Q: What does r2SCAN give for Al substituting for Fe in Fe2NiB2 in P4/mbm (1 in 16) (remark: doubtful: it includes the strain energy of another functional's geometry)?
A: The substitution energy is 0.04 eV.

Q: What does MACE-MPA-0 (machine-learned potential) give for S_O in zircon-type ZrSiO4 (substitution level 1/32)?
A: The substitution energy is 4.63 eV.

Task: estimate the LDA result for Ru substituting for Ga in rock-salt GaN in Fm-3m (1 in 16) (remark: doubtful: it includes the strain energy of another functional's geometry).
Answer: substitution energy 2.27 eV

Task: estimate the PBEsol result for Br_Te in Li2 O6 Pd1 Te1 in R3, No. 146 (substitution level 1/4).
Answer: substitution energy 6.00 eV

Q: What does rev-vdW-DF2 give for Si_C in alpha-Nb2C in Pnma, No. 62 (substitution level 1/8) (remark: doubtful: it includes the strain energy of another functional's geometry)?
A: The substitution energy is 3.00 eV.

Task: estimate the LDA result for Bi_Sn in Cd2 Hf1 O6 Sn1 in R3, No. 146 (substitution level 1/4) (remark: doubtful: it includes the strain energy of another functional's geometry).
Answer: substitution energy 2.87 eV

Q: What does HSE06 give for Ca substituting for Sn in SnS2 in I41/amd (1 in 8) (remark: doubtful: it includes the strain energy of another functional's geometry)?
A: The substitution energy is 0.18 eV.

Task: estimate the PET-MAD-S 1.6 (machine-learned potential) result for As substituting for Ge in HfRh6Ge3P in P-6m2 (1 in 9).
Answer: substitution energy 0.04 eV